DFT results

DFT (r2SCAN) run on In2SiO5 (#58) finished: frequency of the strongest IR mode = 867 1/cm, maximum IR mode intensity = 1036 km/mol, summed IR intensity ΣI_IR = 5448 km/mol, largest ωLO among the polar modes = 970 1/cm
r2SCAN+U+rVV10 and HSE06 run on saltonseaite (K3NaMnCl6) (#167) finished: frequency of the strongest IR mode = 184 1/cm, maximum IR mode intensity = 358 km/mol, summed IR intensity ΣI_IR = 1376 km/mol, largest ωLO among the polar modes = 260 1/cm
DFT (r2SCAN) run on potassium thorium vanadium oxide (KTh2V3O12) (#15) finished: frequency of the strongest IR mode = 814 1/cm, maximum IR mode intensity = 3938 km/mol, summed IR intensity ΣI_IR = 18129 km/mol, largest ωLO among the polar modes = 968 1/cm
DFT (r2SCAN) run on LaRh(BO3)2 (R-3) finished: frequency of the strongest IR mode = 1209 1/cm, maximum IR mode intensity = 6625 km/mol, summed IR intensity ΣI_IR = 9425 km/mol, largest ωLO among the polar modes = 1341 1/cm
DFT (r2SCAN) run on barium samarium palladium oxide (BaSm2PdO5) (#127) finished: frequency of the strongest IR mode = 591 1/cm, maximum IR mode intensity = 1455 km/mol, summed IR intensity ΣI_IR = 7084 km/mol, largest ωLO among the polar modes = 696 1/cm
DFT (r2SCAN) run on La3Si2O7Cl3 (P21) finished: frequency of the strongest IR mode = 919 1/cm, maximum IR mode intensity = 867 km/mol, summed IR intensity ΣI_IR = 10507 km/mol, largest ωLO among the polar modes = 1089 1/cm
r2SCAN and HSE06 run on copper titanium oxide (Cu2Ti3O8) (#12) finished: frequency of the strongest IR mode = 254 1/cm, maximum IR mode intensity = 3771 km/mol, summed IR intensity ΣI_IR = 17378 km/mol, largest ωLO among the polar modes = 766 1/cm
r2SCAN+rVV10 and r2SCAN run on Y2SnTe4 (C2/m) finished: frequency of the strongest IR mode = 137 1/cm, maximum IR mode intensity = 710 km/mol, summed IR intensity ΣI_IR = 2644 km/mol, largest ωLO among the polar modes = 196 1/cm
r2SCAN+U and PBEsol+U run on iron(II) orthogermanate (#88) finished: frequency of the strongest IR mode = 659 1/cm, maximum IR mode intensity = 1299 km/mol, summed IR intensity ΣI_IR = 4213 km/mol, largest ωLO among the polar modes = 743 1/cm
r2SCAN+U+rVV10 and HSE06 run on C3H9F6N3O2V2 (#17) finished: frequency of the strongest IR mode = 3233 1/cm, maximum IR mode intensity = 2373 km/mol, summed IR intensity ΣI_IR = 12063 km/mol, largest ωLO among the polar modes = 3393 1/cm
DFT (r2SCAN) run on lithium tantalum oxide (Li7TaO6) (#146) finished: frequency of the strongest IR mode = 536 1/cm, maximum IR mode intensity = 1784 km/mol, summed IR intensity ΣI_IR = 9417 km/mol, largest ωLO among the polar modes = 797 1/cm
DFT (r2SCAN) run on La2GaSbO7 (#74) finished: frequency of the strongest IR mode = 368 1/cm, maximum IR mode intensity = 1764 km/mol, summed IR intensity ΣI_IR = 9169 km/mol, largest ωLO among the polar modes = 687 1/cm
r2SCAN+rVV10 and r2SCAN run on magnesium mercury cadmium selenide (MgHg2CdSe4) (#121) finished: frequency of the strongest IR mode = 281 1/cm, maximum IR mode intensity = 413 km/mol, summed IR intensity ΣI_IR = 1672 km/mol, largest ωLO among the polar modes = 294 1/cm
DFT (r2SCAN) run on Ba5(BO3)3Br (C2221) finished: frequency of the strongest IR mode = 1175 1/cm, maximum IR mode intensity = 2979 km/mol, summed IR intensity ΣI_IR = 12244 km/mol, largest ωLO among the polar modes = 1315 1/cm
DFT (r2SCAN) run on orthorhombic perovskite sodium tantalum oxide (#62) finished: frequency of the strongest IR mode = 81 1/cm, maximum IR mode intensity = 1600 km/mol, summed IR intensity ΣI_IR = 8988 km/mol, largest ωLO among the polar modes = 843 1/cm
DFT (r2SCAN) run on silver bismuth molybdenum oxide (AgBiMo4O14) (#79) finished: frequency of the strongest IR mode = 787 1/cm, maximum IR mode intensity = 6788 km/mol, summed IR intensity ΣI_IR = 19367 km/mol, largest ωLO among the polar modes = 988 1/cm
r2SCAN+rVV10 and r2SCAN run on SmOBr (P4/nmm) finished: frequency of the strongest IR mode = 368 1/cm, maximum IR mode intensity = 1217 km/mol, summed IR intensity ΣI_IR = 1685 km/mol, largest ωLO among the polar modes = 573 1/cm
DFT (r2SCAN) run on TeSe3O9 (#9) finished: frequency of the strongest IR mode = 601 1/cm, maximum IR mode intensity = 1521 km/mol, summed IR intensity ΣI_IR = 10461 km/mol, largest ωLO among the polar modes = 960 1/cm
r2SCAN+rVV10 and r2SCAN run on thallium lead triiodide (#63) finished: frequency of the strongest IR mode = 60 1/cm, maximum IR mode intensity = 160 km/mol, summed IR intensity ΣI_IR = 601 km/mol, largest ωLO among the polar modes = 118 1/cm
DFT (r2SCAN) run on Ge2Ta2O8(SO4) (#9) finished: frequency of the strongest IR mode = 790 1/cm, maximum IR mode intensity = 2473 km/mol, summed IR intensity ΣI_IR = 20150 km/mol, largest ωLO among the polar modes = 1248 1/cm
r2SCAN+rVV10 and r2SCAN run on lutetium magnesium selenide (Lu2MgSe4) (#227) finished: frequency of the strongest IR mode = 134 1/cm, maximum IR mode intensity = 944 km/mol, summed IR intensity ΣI_IR = 1948 km/mol, largest ωLO among the polar modes = 295 1/cm
r2SCAN+rVV10 and r2SCAN run on dicesium trisulfide (#36) finished: frequency of the strongest IR mode = 448 1/cm, maximum IR mode intensity = 216 km/mol, summed IR intensity ΣI_IR = 519 km/mol, largest ωLO among the polar modes = 466 1/cm
r2SCAN+rVV10 and r2SCAN run on MgSb2Te4 (R-3m) finished: frequency of the strongest IR mode = 59 1/cm, maximum IR mode intensity = 1631 km/mol, summed IR intensity ΣI_IR = 4961 km/mol, largest ωLO among the polar modes = 242 1/cm
DFT (r2SCAN) run on AgSiP (#160) finished: frequency of the strongest IR mode = 473 1/cm, maximum IR mode intensity = 250 km/mol, summed IR intensity ΣI_IR = 324 km/mol, largest ωLO among the polar modes = 531 1/cm
r2SCAN+U and HSE06 run on cobalt iron chromium oxide (CoFeCrO4) (#74) finished: frequency of the strongest IR mode = 541 1/cm, maximum IR mode intensity = 967 km/mol, summed IR intensity ΣI_IR = 4917 km/mol, largest ωLO among the polar modes = 721 1/cm
r2SCAN+rVV10 and r2SCAN run on barium magnesium antimonide (BaMg2Sb2) (#164) finished: frequency of the strongest IR mode = 212 1/cm, maximum IR mode intensity = 785 km/mol, summed IR intensity ΣI_IR = 1332 km/mol, largest ωLO among the polar modes = 265 1/cm
DFT (r2SCAN) run on Ca3InN3 (Cmcm) finished: frequency of the strongest IR mode = 472 1/cm, maximum IR mode intensity = 2399 km/mol, summed IR intensity ΣI_IR = 6882 km/mol, largest ωLO among the polar modes = 608 1/cm
DFT (r2SCAN) run on cesium cadmium hydride (Cs3CdH5) (#140) finished: frequency of the strongest IR mode = 498 1/cm, maximum IR mode intensity = 5089 km/mol, summed IR intensity ΣI_IR = 12416 km/mol, largest ωLO among the polar modes = 1364 1/cm
DFT (r2SCAN) run on copper hafnium selenide (Cu2HfSe3) (#12) finished: frequency of the strongest IR mode = 107 1/cm, maximum IR mode intensity = 224 km/mol, summed IR intensity ΣI_IR = 752 km/mol, largest ωLO among the polar modes = 249 1/cm
r2SCAN+rVV10 and r2SCAN run on ZnV2O2F8 (#2) finished: frequency of the strongest IR mode = 574 1/cm, maximum IR mode intensity = 1471 km/mol, summed IR intensity ΣI_IR = 4569 km/mol, largest ωLO among the polar modes = 1143 1/cm
r2SCAN+U+rVV10 and HSE06 run on tungsten(V) fluoride (#15) finished: frequency of the strongest IR mode = 470 1/cm, maximum IR mode intensity = 440 km/mol, summed IR intensity ΣI_IR = 1611 km/mol, largest ωLO among the polar modes = 748 1/cm
DFT (r2SCAN) run on Y2Se2S (#63) finished: frequency of the strongest IR mode = 160 1/cm, maximum IR mode intensity = 552 km/mol, summed IR intensity ΣI_IR = 2239 km/mol, largest ωLO among the polar modes = 337 1/cm